{"compound": "bare Co(0001) surface", "system": "surface Co atom (bonded to H and 9 Co; level with the adsorbate-free surface's top heavy atom; one of 2 alike) beside the adsorbed product of the step GeH4 → GeH3* + H*, surface coverage 1.19 nm⁻²", "method": "RPBE ΔSCF on r2SCAN+rVV10 geometries", "remark": "its lab check passed, but had no case like this; its calibration, in a metal, may not carry over; the product may have lower forms; about the mean of a spin-split line", "Co 2p3/2 core-level binding energy (CLBE, Fermi-level reference, aligned to one measured peak) [eV]": 778.18}